Calculated properties

## MgTe3Zn2 (Cmc21, no. 36)
r2SCANh results
remark: doubtful: it includes the strain energy of another functional's geometry
mixing energy relative to ZnTe and MgTe in the P63mc structure: 9.497 meV atom⁻¹